Compound; Case; Method; Remark; Lowest unoccupied eigenvalue of the reacted slab, referenced to the vacuum level, with no gas-phase products present [eV]
bare α-quartz SiO2(0001), closed by siloxane bridges; "etch step (*O)2SiF2 + HF(g) + H2O(g) → (*O)SiF3 + *OH + H2O(g) (HF breaking the Si-O back bond, with H2O as the proton's relay; once the site has reacted with 2 HF), 1.44 nm² cell"; r²SCAN+rVV10; one edge is a state of the slab's back; -2.39